Simulation summary

[r2SCAN+rVV10] NaCdPSe4 [I-4]: electron band mass = 1.70 mₑ
[r2SCAN meta-GGA] K₂TiW₃O₁₂ [R3̄m]: oxygen 2p occupation number per atom = 4.9, O 2p-band center vs. VBM (occupied states) = -2.28 eV
[r2SCAN meta-GGA] Rh₅Ga₂As [Pbam] (remark: metallic, and in good metals electrons carry most of the heat): bulk modulus divided by modulus of rigidity = 2.73, speed of longitudinal sound waves = 5.28 km s⁻¹, shear-wave speed cs = 2.62 km s⁻¹, average elastic wave velocity vm = 2.94 km s⁻¹, Debye temperature (ΘD) = 364 K, κ_min = 1.0 W/(m·K)
[r2SCAN meta-GGA] La₂Ag₃AuGa₄ [P4̄m2]: unscreened free-carrier plasma energy ħω_p = 4.94 eV, smallest principal value of unscreened ħω_p = 4.21 eV, position of the lowest plasmon resonance = 11.85 eV, plasmonic figure of merit −ε′/ε″ at 633 nm = 0.62, absorptance averaged over the solar spectrum in the opaque limit = 37 %, daylight transmittance of a 10 nm film = 34 %
[r2SCAN+rVV10 shifted to the HSE06 gap] Rb₂CaCd₂Te₄ [C2/m]: computed onset energy in excess of the band gap Eg = 0.17 eV, threshold energy for direct absorption of 10 per micrometer = 3.43 eV, direct contribution to the absorption coefficient at 589 nm = 0.00 per μm, maximum theoretical PV efficiency for a 0.5-micrometer-thick absorber (direct absorption only) = 15.3 %
[r2SCAN meta-GGA] CuRhSnSe₄ [Imma]: electron band mass = 0.37 mₑ
[r2SCAN meta-GGA] ZrCu2Zn20 [Fd-3m]: formation energy per atom = -0.13 eV per atom
[r2SCAN meta-GGA] ScCo [Cmcm]: formation energy per atom = -0.14 eV per atom